Calculated properties

r2SCAN run on Fe4 Mn1 Ta5 (P4/mmm) finished: first-neighbor distance r(Ta–Fe) = 2.64 Å, first-neighbor distance r(Ta–Mn) = 2.64 Å
r2SCAN+rVV10 run on I6 Rb2 Tc1 (Fm-3m) finished: first-neighbor distance r(Tc–I) = 2.74 Å, first-neighbor distance r(Rb–I) = 3.98 Å
r2SCAN run on perovskite LaRhO3 finished: first-neighbor distance r(Rh–O) = 2.05 Å, first-neighbor distance r(La–O) = 2.36 Å
r2SCAN run on Ra2LaNbO6 (C2/m) finished: first-neighbor distance r(Nb–O) = 2.01 Å, first-neighbor distance r(La–O) = 2.39 Å, first-neighbor distance r(Ra–O) = 2.86 Å
r2SCAN+rVV10 run on Co3PdSe8 (C2/m) finished: first-neighbor distance r(Co–Se) = 2.36 Å, first-neighbor distance r(Pd–Se) = 2.48 Å
r2SCAN+rVV10 run on C14H10N4 (P-1) finished: first-neighbor distance r(C–H) = 1.08 Å, first-neighbor distance r(C–N) = 1.33 Å, minimum C–C interatomic distance = 1.39 Å
r2SCAN+rVV10 run on CsCuPaSe3 (Cmcm) finished: first-neighbor distance r(Cu–Se) = 2.44 Å, first-neighbor distance r(Pa–Se) = 2.84 Å, first-neighbor distance r(Cs–Se) = 3.58 Å
r2SCAN run on Co3 In1 Sn5 (C2/m) finished: first-neighbor distance r(Co–Sn) = 2.48 Å, first-neighbor distance r(Co–In) = 2.51 Å